First-principles data

Compound; Symmetry; Method; Result
La5CoSb2; Pbam; r2SCAN+rVV10; "La–Co nearest-neighbor distance 2.49 Å; La–Sb nearest-neighbor distance 3.33 Å"
dolomite-type SrMg(CO₃)₂; -; DFT-r2SCAN; "dE_g/dP 7.9 meV/GPa; computed dE_g/d ln V -0.66 eV; bulk modulus 83.6 GPa"
CaMn2O(PO4)2; Pnma; r2SCAN+U; "N_V (300 K) 3.9e+20 cm^-3; VB1–VB2 splitting in the spin channel of the VBM 0.00 eV; energy spacing ΔE between the α- and β-spin valence-band tops 1.29 eV"
Na₄NiCr₃Se₈; R3̄m; DFT-r2SCAN; "Bader volume averaged over Na sites 9.4 Å^3; Bader volume averaged over Ni sites 11.3 Å^3; Bader volume averaged over Cr sites 10.7 Å^3; Bader volume averaged over Se sites 30.7 Å^3"
Ti₂RhAl; F4̄3m; DFT-r2SCAN; "mean Bader charge on titanium atoms 1.00 e; mean Bader charge on rhodium atoms -2.69 e; mean Bader charge on aluminum atoms 0.70 e"
Fr₂CuInCl₆; Fm3̄m; r2SCAN+rVV10; "mean Bader charge on francium atoms 0.88 e; mean Bader charge on copper atoms 0.78 e; mean Bader charge on indium atoms 1.66 e; mean Bader charge on chlorine atoms -0.70 e"
V2Mo4Al3C3; C2/c; DFT-r2SCAN; resistivity × MFP, worst axis 27.5 ×10⁻¹⁶ Ω m²
Ta₂Ru₅Rh; Pbam; DFT-r2SCAN; formation energy from the elements -0.28 eV atom⁻¹
Ba₂CeYO₆; P2₁/c; DFT-r2SCAN; "Bader volume averaged over Ba sites 24.1 Å^3; Bader volume averaged over Ce sites 15.1 Å^3; Bader volume averaged over Y sites 12.2 Å^3; Bader volume averaged over O sites 15.4 Å^3"
KNa₂P₃O₆N₃H₃·2H₂O; P1̄; r2SCAN shifted to the HSE06 gap; "refractive index at 589 nm for light polarized at 35° to a 1.57; index of refraction for c-polarized light (589 nm) 1.58; index of refraction at 589 nm along a principal axis tilted 47° from b 1.60"
La2CuRhO6; P21/c; DFT-r2SCAN; computed band gap 0.00 eV
La2Mg3Ag2; C2/m; DFT-r2SCAN; magnetic moment per atom 0.05 μ_B/atom
Rb₂PO₃F (rubidium monofluorophosphate); Pnma; DFT-r2SCAN; formation energy from the elements -2.60 eV atom⁻¹
Mo3MnB4; Pmm2; DFT-r2SCAN; "C11 569 GPa; C12 158 GPa; C13 168 GPa; C22 506 GPa; C23 182 GPa; C33 524 GPa"
TiVI6; P-31m; r2SCAN+U+rVV10; "Ti 3d orbital occupancy per atom 2.6; occupied Ti 3d band center relative to the valence band maximum -2.54 eV; V 3d orbital occupancy per atom 3.7; occupied V 3d band center relative to the valence band maximum -0.99 eV; I 5p orbital occupancy per atom 5.3; occupied I 5p band center relative to the valence band maximum -2.16 eV"
Ni3Pt; Pmmm; DFT-r2SCAN; "bare plasma frequency ω_pl 6.40 eV; root-mean-square Fermi velocity 3.91 ×10⁵ m/s; λ × ρ_0 6.10 ×10⁻¹⁶ Ω m²; minimum plasma frequency 6.08 eV; largest principal value of ω_p 6.65 eV; electrical resistivity times electron mean free path (ρ·λ) for transport along the best axis 5.39 ×10⁻¹⁶ Ω m²"